Simulation summary

the gas-phase dissociative ionization e⁻ + SnF(OH) → Sn(OH)⁺ + F + 2 e⁻ was studied in r2SCAN-D4//ωB97X-D3(BJ) (remark: not checked against measurements), where its thermochemical reaction threshold ΔE(0 K) equals 12.13 eV.
the gas-phase dissociative electron attachment e⁻ + InHEt → InH⁻ + C2H5 was studied in B2GP-PLYP-D3(BJ)//ωB97X-D3(BJ) (remark: not checked against measurements), where its thermochemical reaction threshold ΔE(0 K) equals 0.63 eV.
the gas-phase dissociative ionization e⁻ + MoO2(Me-amd)2 → MoO2(Me-amd)⁺ + Me-amd + 2 e⁻ (Me-amd: N,N'-dimethylacetamidinato) was studied in B2GP-PLYP-D3(BJ)//ωB97X-D3(BJ) (remark: not checked against measurements), where its thermochemical reaction threshold ΔE(0 K) equals 10.27 eV.
Within PBE0-D3(BJ)//ωB97X-D3(BJ), ion-pair production in the gas phase (e + GeHFCl2 → GeHFCl⁺ + Cl⁻ + e) (remark: not checked against measurements) is found to have a thermochemical reaction threshold ΔE(0 K) of 9.02 eV.
the gas-phase dissociative ionization e⁻ + InCl2(OEt) → InCl2⁺ + OEt + 2 e⁻ was studied in CCSD(T)//ωB97X-D3(BJ) (remark: not checked against measurements; a structure keeps a stray imaginary mode), where its thermochemical reaction threshold ΔE(0 K) equals 11.15 eV.
the gas-phase dissociative electron attachment e⁻ + tBuBr → CH3CBrCH3⁻ + CH3 (parent molecule: tert-butyl bromide) was studied in CCSD(T)//ωB97X-D3(BJ) (remark: not checked against measurements), where its thermochemical reaction threshold ΔE(0 K) equals 2.99 eV.
Within ωB97M-V//ωB97X-D3(BJ), the gas-phase DI process e⁻ + Mg(NCO)2 → 2e⁻ + Mg(NCO)⁺ + NCO (remark: not checked against measurements) is found to have a thermochemical reaction threshold ΔE(0 K) of 12.47 eV.
the gas-phase dissociative ionization e⁻ + Cu(acac)(SMe2) → Cu(acac) + Me2S⁺ + 2 e⁻ (acac: acetylacetonato) was studied in PBE0-D3(BJ)//ωB97X-D3(BJ) (remark: not checked against measurements), where its thermochemical reaction threshold ΔE(0 K) equals 9.80 eV.
Within PBE0-D3(BJ)//ωB97X-D3(BJ), the gas-phase dissociative electron attachment e⁻ + c-C4F8O → C4F7O (SMILES F[C]1OC(F)(F)C(F)(F)C1(F)F) + F⁻ (parent molecule: octafluorotetrahydrofuran) (remark: not checked against measurements) is found to have a thermochemical reaction threshold ΔE(0 K) of 1.79 eV.
Within PBE0-D3(BJ)//ωB97X-D3(BJ), the gas-phase dissociative electron attachment e⁻ + CoMe(CO)2 → CoMe(CO)⁻ + CO (remark: not checked against measurements) is found to have a thermochemical reaction threshold ΔE(0 K) of -0.12 eV.
the gas-phase electron-impact dissociative ionization e + WSF4 → WSF3⁺ + F + 2e was studied in PBE0-D3(BJ)//ωB97X-D3(BJ) (remark: not checked against measurements), where its thermochemical reaction threshold ΔE(0 K) equals 13.32 eV.
Within B2GP-PLYP-D3(BJ)//ωB97X-D3(BJ), the gas-phase ion-pair formation e⁻ + SiCl3(OAc) → SiCl3⁺ + OAc⁻ + e⁻ (remark: not checked against measurements) is found to have a thermochemical reaction threshold ΔE(0 K) of 9.61 eV.
Within r2SCAN-D4//ωB97X-D3(BJ), the gas-phase electron-impact dissociative ionization e + SbHF → SbF⁺ + H + 2e (remark: not checked against measurements) is found to have a thermochemical reaction threshold ΔE(0 K) of 11.27 eV.
Within ωB97M-V//ωB97X-D3(BJ), the gas-phase dissociative ionization e⁻ + IrCp(CO)2 → IrCp(CO) + CO⁺ + 2 e⁻ (remark: not checked against measurements; a ground state's spin is unsure) is found to have a thermochemical reaction threshold ΔE(0 K) of 17.03 eV.
Within ωB97M-V//ωB97X-D3(BJ), the gas-phase DI process e⁻ + AlCl3(PH3) → 2e⁻ + AlCl3⁺ + PH3 (remark: not checked against measurements) is found to have a thermochemical reaction threshold ΔE(0 K) of 12.12 eV.
the gas-phase dissociative ionization e⁻ + Se(SiMe3)Cl → Se(SiMe3) + Cl⁺ + 2 e⁻ was studied in ωB97M-V//ωB97X-D3(BJ) (remark: not checked against measurements), where its thermochemical reaction threshold ΔE(0 K) equals 15.61 eV.
the reaction VOF2(g) + e⁻ → VOF⁻(g) + F(g) was studied in PBE0-D3(BJ)//ωB97X-D3(BJ) (remark: not checked against measurements), where its thermochemical reaction threshold ΔE(0 K) equals 3.80 eV.
Within CCSD(T)//ωB97X-D3(BJ), the gas-phase ion-pair formation e⁻ + MgH(OEt) → MgH⁺ + OEt⁻ + e⁻ (remark: not checked against measurements) is found to have a thermochemical reaction threshold ΔE(0 K) of 9.54 eV.
Within ωB97M-V//ωB97X-D3(BJ), the gas-phase dissociative electron attachment e⁻ + HfCp(OH)2 → Hf(OH)2 + Cp⁻ (remark: not checked against measurements) is found to have a thermochemical reaction threshold ΔE(0 K) of 2.36 eV.
the gas-phase ion-pair formation e⁻ + AsOCl2 → AsOCl⁺ + Cl⁻ + e⁻ was studied in PBE0-D3(BJ)//ωB97X-D3(BJ) (remark: not checked against measurements), where its thermochemical reaction threshold ΔE(0 K) equals 8.54 eV.
Within r2SCAN-D4//ωB97X-D3(BJ), the reaction PbOF2(g) + e⁻ → PbF2⁻(g) + O(g) (remark: not checked against measurements) is found to have a thermochemical reaction threshold ΔE(0 K) of -0.61 eV.
ion-pair production in the gas phase (e + AlH2(SiH3) → AlH(SiH3)⁺ + H⁻ + e) was studied in PBE0-D3(BJ)//ωB97X-D3(BJ) (remark: not checked against measurements), where its thermochemical reaction threshold ΔE(0 K) equals 9.42 eV.
the gas-phase ion-pair formation e⁻ + Hf(NEtMe) → Hf⁺ + NEtMe⁻ + e⁻ was studied in CCSD(T)//ωB97X-D3(BJ) (remark: not checked against measurements; an atom's spin-orbit lowering may be too small), where its thermochemical reaction threshold ΔE(0 K) equals 9.80 eV.
the NH2⁺ + SiCl3 + 2e⁻ fragmentation channel of gas-phase SiCl3(NH2) under electron impact was studied in r2SCAN-D4//ωB97X-D3(BJ) (remark: not checked against measurements), where its thermochemical reaction threshold ΔE(0 K) equals 15.44 eV.